bare RuO2(110) surface, ordered monolayer of the thiol C12H26S (R-SH → RS* + H*, R = dodecyl, H* on a surface anion), 5.1 molecules per nm², 2 per cell by optB88-vdW on rev-vdW-DF2 geometries (remark: not checked against measurements; r2SCAN+rVV10's magnetism here may be an artefact; noisy by about 0.05 eV) => surface work function prior to functionalisation 5.75 eV
bare Ag(111), ordered monolayer of the thiol C7H8S (R-SH → RS* + ½ H2, R = benzyl), 4.63 molecules per nm², 2 per cell by BEEF-vdW on rev-vdW-DF2 geometries (remark: not checked against measurements) => surface work function prior to functionalisation 4.65 eV
(111) face of bare aluminum, ordered monolayer of the phosphonic acid C2H7O3P (R-PO(OH)2 → RPO3H* + ½ H2, R = ethyl), 3.63 molecules per nm², 1 per cell by r²SCAN+rVV10 on rev-vdW-DF2 geometries (remark: not checked against measurements) => surface work function prior to functionalisation 4.17 eV
(111) face of bare platinum, ordered monolayer of the phosphonic acid C10H6F17O3P (R-PO(OH)2 → RPO3* + H2, R = 1H,1H,2H,2H-perfluorodecyl), 3 molecules per nm², 1 per cell by optB88-vdW on rev-vdW-DF2 geometries (remark: not checked against measurements; noisy by about 0.05 eV) => surface work function prior to functionalisation 5.99 eV